DFT results

LDA gives rhombohedral RuNi2Si4 (space group R-3m) an average volume per atom of 13.0 Å^3/atom.
LDA gives Ta2NbWCo8 (space group P-4m2) a density of states N(E) averaged over approximately EF ± 0.4 eV of 1.526 states/eV per atom.
PBEsol gives LiFeSe2 (space group R-3m) an average volume per atom of 16.4 Å^3/atom.
r²SCAN+rVV10 predicts that SnTiSSe3 (space group Pm) has a density ρ of 5.054 g/cm3, a ⟨dNN⟩ of 2.554 angstrom, a lattice parameter a of 6.054 angstrom, a b-axis lattice constant of 3.637 angstrom, a c-axis length of 6.499 angstrom and a cell angle beta (conventional cell) of 90.94 degrees.
PBEsol gives tetragonal LaFe4Al8 (space group I4/mmm) (spin-restricted) a density of states N(E) averaged over approximately EF ± 0.4 eV of 0.993 states/eV per atom and an E − EFM (reference started ferromagnetic) of 180.4 meV per Fe atom.
r²SCAN predicts that monoclinic Rb2ScSbS4 (space group P2/m) (remark: doubtful) has a hole effective mass (harmonic mean over directions) of 0.605 m₀.
EAM (force field) gives tetragonal FePt3Ni12 (space group P4/mmm) an elastic modulus C44 of 109.8 GPa, a VRH Poisson's ratio of 0.341, a vL (polycrystal) of 4.859 km s⁻¹, a vt (polycrystal) of 2.388 km s⁻¹ and a θD from the mean sound velocity of 355.6 K.
r²SCAN predicts that hexagonal Fe2CoPd (space group P-6m2) has a net magnetization of 2.01 μB/atom.
r²SCAN predicts that YLuSn (space group P4/nmm) has an average volume per atom of 28.0 Å^3/atom.
r²SCAN predicts that tetragonal MnCrAl6 (space group P4/mmm) has a density of states N(E) averaged over approximately EF ± 0.2 eV of 0.377 states/eV per atom, a spin polarisation near the Fermi level of -12.32 % and a largest on-site spin moment of 2.865 μB.
PBEsol+D3(BJ) predicts that trigonal SnTeSe (space group P3m1) (remark: doubtful: it includes the strain energy of another functional's geometry) has a ΔHf of -0.20 eV atom⁻¹.
PET-OMat-S (machine-learned potential) gives tetragonal Nb5Au2 (space group I4/mmm) a bulk modulus of 166 GPa.